First-principles data

Within scalar-relativistic CCSD(T), a neutral F atom interacting with a neutral Nb atom in vacuum (lowest-lying state found, central collision (b = 0), energy in the centre-of-mass frame) (remark: not checked against measurements) is found to have a turning-point distance for a collision energy of 1000 eV of 0.452 Å.
Within scalar-relativistic Hartree-Fock, a neutral Co atom interacting with a neutral Hg atom in vacuum (lowest-lying state found, central collision (b = 0), energy in the centre-of-mass frame) (remark: not checked against measurements) is found to have a turning-point distance for a collision energy of 3000 eV of 0.4814 Å.
an isolated pair of neutral Ge and Pb atoms (lowest electronic state found, head-on collision, by centre-of-mass energy) was studied in scalar-relativistic MP2 (remark: not checked against measurements), where its turning-point distance for a collision energy of 300 eV equals 0.935 Å.
Within scalar-relativistic LDA, an isolated pair of neutral Pd and Hf atoms (lowest electronic state found, head-on collision, by centre-of-mass energy) (remark: not checked against measurements; lacks spin-orbit coupling, which matters here) is found to have a turning-point distance for a collision energy of 1 eV of 1.729 Å, a turning-point distance for a collision energy of 3 eV of 1.677 Å, a turning-point distance for a collision energy of 10 eV of 1.557 Å, a turning-point distance for a collision energy of 30 eV of 1.388 Å and a turning-point distance for a collision energy of 100 eV of 1.158 Å.
Within scalar-relativistic r2SCAN, a neutral Cs atom interacting with a neutral Bi atom in vacuum (lowest-lying state found, central collision (b = 0), energy in the centre-of-mass frame) (remark: not checked against measurements; lacks spin-orbit coupling, which matters here) is found to have a turning-point distance for a collision energy of 1 eV of 2.592 Å, a turning-point distance for a collision energy of 3 eV of 2.324 Å, a turning-point distance for a collision energy of 10 eV of 2.012 Å, a turning-point distance for a collision energy of 30 eV of 1.705 Å and a turning-point distance for a collision energy of 100 eV of 1.360 Å.
Within scalar-relativistic ωB97M-V, a neutral Ne atom interacting with a neutral Ta atom in vacuum (lowest-lying state found, central collision (b = 0), energy in the centre-of-mass frame) (remark: not checked against measurements; lacks spin-orbit coupling, which matters here) is found to have a turning-point distance for a collision energy of 1 eV of 2.044 Å, a turning-point distance for a collision energy of 3 eV of 1.756 Å, a turning-point distance for a collision energy of 10 eV of 1.470 Å, a turning-point distance for a collision energy of 30 eV of 1.218 Å, a turning-point distance for a collision energy of 100 eV of 0.940 Å and a turning-point distance for a collision energy of 300 eV of 0.716 Å.
a neutral C atom interacting with a neutral Zn atom in vacuum (lowest-lying state found, central collision (b = 0), energy in the centre-of-mass frame) was studied in scalar-relativistic PBE0 (remark: not checked against measurements), where its turning-point distance for a collision energy of 1 eV equals 1.499 Å, its turning-point distance for a collision energy of 3 eV equals 1.392 Å, its turning-point distance for a collision energy of 10 eV equals 1.203 Å, its turning-point distance for a collision energy of 30 eV equals 0.980 Å, its turning-point distance for a collision energy of 100 eV equals 0.725 Å and its turning-point distance for a collision energy of 300 eV equals 0.535 Å.
an isolated pair of neutral Cl and Sn atoms (lowest electronic state found, head-on collision, by centre-of-mass energy) was studied in scalar-relativistic Hartree-Fock (remark: not checked against measurements), where its turning-point distance for a collision energy of 1 eV equals 1.864 Å, its turning-point distance for a collision energy of 3 eV equals 1.782 Å, its turning-point distance for a collision energy of 10 eV equals 1.614 Å, its turning-point distance for a collision energy of 30 eV equals 1.388 Å, its turning-point distance for a collision energy of 100 eV equals 1.085 Å and its turning-point distance for a collision energy of 300 eV equals 0.822 Å.
a neutral Cd atom interacting with a neutral Sb atom in vacuum (lowest-lying state found, central collision (b = 0), energy in the centre-of-mass frame) was studied in scalar-relativistic ωB97M-V (remark: not checked against measurements), where its turning-point distance for a collision energy of 1000 eV equals 0.725 Å and its turning-point distance for a collision energy of 3000 eV equals 0.524 Å.
Within scalar-relativistic CCSD(T), an isolated pair of neutral H and F atoms (lowest electronic state found, head-on collision, by centre-of-mass energy) (remark: not checked against measurements) is found to have a turning-point distance for a collision energy of 1000 eV of 0.0823 Å.
Within scalar-relativistic LDA, an isolated pair of neutral C and S atoms (lowest electronic state found, head-on collision, by centre-of-mass energy) (remark: not checked against measurements) is found to have a turning-point distance for a collision energy of 1000 eV of 0.3014 Å.
Within scalar-relativistic MP2, an isolated pair of neutral Tc and Os atoms (lowest electronic state found, head-on collision, by centre-of-mass energy) (remark: not checked against measurements; lacks spin-orbit coupling, which matters here; far from CCSD(T), as second order isn't enough) is found to have a turning-point distance for a collision energy of 3 eV of 1.592 Å and a turning-point distance for a collision energy of 10 eV of 1.505 Å.
Within scalar-relativistic LDA, a neutral N atom interacting with a neutral Au atom in vacuum (lowest-lying state found, central collision (b = 0), energy in the centre-of-mass frame) (remark: not checked against measurements) is found to have a turning-point distance for a collision energy of 1000 eV of 0.4742 Å and a turning-point distance for a collision energy of 3000 eV of 0.3183 Å.
Within scalar-relativistic PBE0, a neutral Nb atom interacting with a neutral Ba atom in vacuum (lowest-lying state found, central collision (b = 0), energy in the centre-of-mass frame) (remark: not checked against measurements) is found to have a turning-point distance for a collision energy of 1 eV of 2.124 Å, a turning-point distance for a collision energy of 3 eV of 1.981 Å, a turning-point distance for a collision energy of 10 eV of 1.773 Å, a turning-point distance for a collision energy of 30 eV of 1.537 Å, a turning-point distance for a collision energy of 100 eV of 1.248 Å and a turning-point distance for a collision energy of 300 eV of 0.976 Å.
a neutral As atom interacting with a neutral Tc atom in vacuum (lowest-lying state found, central collision (b = 0), energy in the centre-of-mass frame) was studied in scalar-relativistic ωB97M-V (remark: not checked against measurements), where its turning-point distance for a collision energy of 1000 eV equals 0.623 Å and its turning-point distance for a collision energy of 3000 eV equals 0.4499 Å.
Within scalar-relativistic r2SCAN, an isolated pair of neutral Be and Cr atoms (lowest electronic state found, head-on collision, by centre-of-mass energy) (remark: not checked against measurements) is found to have a turning-point distance for a collision energy of 1000 eV of 0.2865 Å and a turning-point distance for a collision energy of 3000 eV of 0.1685 Å.
an isolated pair of neutral Zn and Cd atoms (lowest electronic state found, head-on collision, by centre-of-mass energy) was studied in scalar-relativistic Hartree-Fock (remark: not checked against measurements), where its turning-point distance for a collision energy of 1000 eV equals 0.624 Å and its turning-point distance for a collision energy of 3000 eV equals 0.4516 Å.
a neutral Ba atom interacting with a neutral Au atom in vacuum (lowest-lying state found, central collision (b = 0), energy in the centre-of-mass frame) was studied in scalar-relativistic LDA (remark: not checked against measurements), where its turning-point distance for a collision energy of 1000 eV equals 0.778 Å and its turning-point distance for a collision energy of 3000 eV equals 0.574 Å.
a neutral Li atom interacting with a neutral Sc atom in vacuum (lowest-lying state found, central collision (b = 0), energy in the centre-of-mass frame) was studied in scalar-relativistic LDA (remark: not checked against measurements), where its turning-point distance for a collision energy of 1 eV equals 1.675 Å, its turning-point distance for a collision energy of 3 eV equals 1.423 Å, its turning-point distance for a collision energy of 10 eV equals 1.147 Å, its turning-point distance for a collision energy of 30 eV equals 0.907 Å, its turning-point distance for a collision energy of 100 eV equals 0.629 Å and its turning-point distance for a collision energy of 300 eV equals 0.4176 Å.
Within scalar-relativistic CCSD(T), a neutral V atom interacting with a neutral Ni atom in vacuum (lowest-lying state found, central collision (b = 0), energy in the centre-of-mass frame) (remark: not checked against measurements) is found to have a turning-point distance for a collision energy of 3 eV of 1.486 Å, a turning-point distance for a collision energy of 10 eV of 1.310 Å, a turning-point distance for a collision energy of 30 eV of 1.129 Å, a turning-point distance for a collision energy of 100 eV of 0.908 Å, a turning-point distance for a collision energy of 300 eV of 0.703 Å and a turning-point distance for a collision energy of 1000 eV of 0.514 Å.
an isolated pair of neutral Ag and La atoms (lowest electronic state found, head-on collision, by centre-of-mass energy) was studied in scalar-relativistic ωB97M-V (remark: not checked against measurements), where its turning-point distance for a collision energy of 1000 eV equals 0.727 Å and its turning-point distance for a collision energy of 3000 eV equals 0.527 Å.
Within scalar-relativistic MP2, a neutral Cu atom interacting with a neutral Rh atom in vacuum (lowest-lying state found, central collision (b = 0), energy in the centre-of-mass frame) (remark: not checked against measurements) is found to have a turning-point distance for a collision energy of 1000 eV of 0.608 Å and a turning-point distance for a collision energy of 3000 eV of 0.437 Å.
Within scalar-relativistic ωB97M-V, a neutral Na atom interacting with a neutral Pb atom in vacuum (lowest-lying state found, central collision (b = 0), energy in the centre-of-mass frame) (remark: not checked against measurements) is found to have a turning-point distance for a collision energy of 300 eV of 0.791 Å, a turning-point distance for a collision energy of 1000 eV of 0.554 Å and a turning-point distance for a collision energy of 3000 eV of 0.3809 Å.
Within scalar-relativistic CCSD(T), a neutral Sb atom interacting with a neutral Lu atom in vacuum (lowest-lying state found, central collision (b = 0), energy in the centre-of-mass frame) (remark: not checked against measurements) is found to have a turning-point distance for a collision energy of 1 eV of 2.091 Å, a turning-point distance for a collision energy of 3 eV of 1.993 Å, a turning-point distance for a collision energy of 10 eV of 1.791 Å, a turning-point distance for a collision energy of 30 eV of 1.539 Å and a turning-point distance for a collision energy of 100 eV of 1.246 Å.